DFT results

Calculations on Al4In2N5P (P3m1, No. 156) with DFT-PBEsol yield a density of electronic states g(E) within roughly 0.4 eV on either side of the Fermi level of 0.046 states/eV per atom.